Computed values

Within LAK on r2SCAN geometries, an H atom (of a hydroxyl; nearest O at 0.971 and 2.05 Å; its O has Ga at 1.91 Å (which has 5 O), Zn at 2.08 Å (5 O)) at interstitial H (charge +1; as a hydroxyl; nearest metals Ga at 2.4 Å, Zn at 2.5 Å, Ga at 2.5 Å, Ga at 2.8 Å and In at 2.9 Å) in a-InGaZnO (In:Ga:Zn = 2:2:1) (remark: such values missed their lab check, which had only other elements; a learned potential made the glass; includes a lasting rearrangement of the glass) is found to have a ²H quadrupolar coupling constant (C_Q) of 0.268 MHz and an EFG asymmetry parameter η of 0.03.

a proton bound to O at the 180° domain wall on (11-20) in R3c LiTaO3 (Y-wall geometry, charge state +1, defect at (0.625, 0.875, 0.25) in the paraelectric parent's rhombohedral setting, one defect per 81 Å² of wall area) was studied in LDA on r2SCAN+rVV10 geometries (remark: not checked against measurements), where its domain-wall propagation barrier in the absence of the defect, at equal wall area equals 0.126 eV.

Bis(tert-butylimido)bis(dimethylamido)molybdenum adsorbed on a full inhibitor layer of butylphosphonic acid (bound by BuPO3H2 + OH* → PC4H10O3* + H2O; 3.4 per nm²), less one molecule per cell, on a-SiO2 with a surface OH coverage of 4.1 per nm² (surface cell area 1.45 nm²) was studied in transition-state theory on HSE06-D3(BJ)//r2SCAN+rVV10 (remark: not checked against measurements; one patch of a glass that a learned potential made; the slab has a lower form; with estimated vibrations), where its Arrhenius activation energy of molecular desorption at 250 °C equals 0.97 eV, its common logarithm of k_des in s⁻¹ for the molecularly adsorbed species leaving intact at 150 °C equals 8.2, its common logarithm of k_des in s⁻¹ for the molecularly adsorbed species leaving intact at 250 °C equals 10.4 and its common logarithm of k_des in s⁻¹ for the molecularly adsorbed species leaving intact at 350 °C equals 11.9.

Within r2SCAN+rVV10, InGaZnO4 (amorphous, OH-terminated, rearranged) with Cl substituted for OH at an areal density of 5.2 nm⁻² (1.16 nm² supercell) (remark: a rebuilt layer, which a real surface needn't reach; one patch of a glass that a learned potential made) is found to have an avg. Bader partial charge, added Cl on 1 Ga of -0.59 e and a d_Cl-Ga (avg.), added Cl bound to 1 Ga of 2.126 Å.